First-principles data

## NbVMo4 (space group #11), +1.2% biaxial strain in the (001) plane
PET-OMAD-S (machine-learned potential) results
atomic volume: 15.4 A^3/atom

## RbKCu2C4 (space group P-4m2), at 6 GPa
rSCAN results
atomic volume: 18.5 A^3/atom

## body-centered cubic Ar
rVV10 results
remark: doubtful: two programs disagree under rVV10
atomic volume: 35.3 A^3/atom

## PtTi4Al5 (space group #83), +2.4% uniaxial strain along [001]
EAM (force field) results
remark: doubtful: it relaxed to a cell whose proportions differ from the given one's by over 8%
atomic volume: 17.3 A^3/atom

## PbZnSnS3 (space group #156)
PET-OMAD-S (machine-learned potential) results
atomic volume: 21.3 A^3/atom

## MnH2 (space group #139), at 5 GPa
DFT (r2SCAN) results
remark: not the ground state
atomic volume: 6.5 A^3/atom

## CoRu5Sn6 (space group #12), +1.2% biaxial strain in the (001) plane
DFT-PBEsol results
atomic volume: 19.1 A^3/atom

## SrCo2Ga5 (space group #71)
HSE12s results
atomic volume: 17.4 A^3/atom